Calculated properties

Task: estimate the DFT-r2SCAN result for SnSb (100) (space group I$\bar{4}$m2, tetragonal) (8.9 Å film) (remark: doubtful: it includes the strain energy of another functional's geometry).
Answer: E$_{surf}$ 0.33 J m⁻²

Q: What does DFT-PBE give for Hf$_4$PtCd (100) (space group C2/m, monoclinic) (5.8 Å film)?
A: The mean nearest-neighbour distance is 2.872 Å, the film thickness measured between the outermost atomic centers is 3.517 Å and the minimum interatomic distance is 2.851 Å.

Task: estimate the DFT-r2SCAN result for LaWB$_4$ (space group Cmmm, orthorhombic).
Answer: DOS within ~0.4 eV of E$_F$ 0.093 states/eV per atom

Task: estimate the PBE+D3(BJ) result for a freestanding sheet of RhAsI (space group P3m1, trigonal) (2 layers).
Answer: mean nearest-neighbour distance 2.550 Å, distance between the outermost atomic planes 8.192 Å and mean spacing of neighbouring layers 5.374 Å

Q: What does DFT-PBEsol give for the (110) surface of zinc-blende CuCl (space group F-43m) (3.8 Å film)?
A: The E$_{surf}$ is 0.12 J m⁻².

Task: estimate the DFT-PBEsol result for a (001) film of MnP (about 9 Å thick, with Te for the outermost P).
Answer: work function φ 4.35 eV

Q: What does DFT-PBE give for Al3SbAs2 (space group P3m1)?
A: The cell volume per atom is 25.7 Å3/atom.

Q: What does DFT-PBEsol give for CdZnTiSe4 (space group I-4) (under -3% of biaxial strain in the (001) plane)?
A: The unit cell dimension a is 5.401 Å and the unit-cell edge length c is 11.80 Å.

Q: What does EAM (force field) give for NiCu$_2$ (110) (space group Immm, orthorhombic) (10.2 Å film)?
A: The E$_{surf}$ is 2.32 J m⁻².

Task: estimate the WC result for Sn substituting for Sc in GaScAl2O6 (space group R3) (1 in 4).
Answer: cell spin magnetic moment 0.926 μ_B and largest on-site spin moment 0.250 μ_B

Task: estimate the DFT-PBE result for ordered Sn$_{0.25}$Si$_{0.25}$Ge$_{0.5}$ (11$\bar{2}$0) (space group P3m1, trigonal) (4.2 Å film, hydrogen-capped).
Answer: ionisation energy 5.40 eV

Q: What does DFT-PBEsol give for a (11$\bar{2}$0) surface slab of MoC (about 7 Å thick)?
A: The unit cell dimension a is 2.805 Å, the b-axis lattice constant is 5.003 Å, the mean nearest-neighbour distance is 2.101 Å and the distance between the outermost atomic planes is 5.601 Å.

Task: estimate the DFT-HSE06 result for a substitutional Sn impurity at the As site (next to 1 Al and 3 In) in ordered In$_{0.5}$Al$_{0.5}$As (space group R3m, rhombohedral) (25% Sn) (remark: doubtful).
Answer: cell spin magnetic moment 0.000 μ_B and largest on-site spin moment 0.000 μ_B

Q: What does PBE+D3(BJ) give for a freestanding sheet of CrMn$_3$O$_8$ (space group R$\bar{3}$m, rhombohedral) (1 layer)?
A: The cleavage energy E$_{cl}$ is 0.26 J m⁻².

Task: estimate the DFT-PBE result for WPt$_3$ (100) (space group I4/mmm, tetragonal) (7.8 Å film).
Answer: mean nearest-neighbour distance 2.649 Å, film thickness measured between the outermost atomic centers 5.962 Å and minimum interatomic distance 2.583 Å

Task: estimate the r²SCAN+D3(BJ) result for ordered W$_{0.75}$Mo$_{0.25}$STe (space group Pm, monoclinic).
Answer: cell volume per atom 21.7 Å3/atom